bare Mo(110) slab, surface Mo atom (bonded to 10 Mo, and to Hf of the adsorbate; 0.1 Å below the adsorbate-free surface's top heavy atom) beside intact adsorbed HfF4, surface concentration Γ = 0.89 nm⁻² / r2SCAN on r2SCAN+rVV10 geometries / Mo Bader charge (ground state) -0.32 e / Bader charge on core-ionised Mo, counting the hole's positive charge -0.78 e
reaction Al(CH3)ClF(a) → Al(CH3)Cl(a) + F(a) on Al-terminated γ-TiAl(110) / harmonic transition-state theory on rev-vdW-DF2 (remark: this method missed its lab check on barriers) / log10 kf(200 °C) in s⁻¹ 7.2 / log10 kf(300 °C) in s⁻¹ 8.2 / log10 kf(400 °C) in s⁻¹ 9.0 / log10 of the reverse rate constant in s⁻¹ at 300 °C, per site at unit coverages 11.2 / log10 of the reaction probability per incident gas molecule at 300 °C 0.0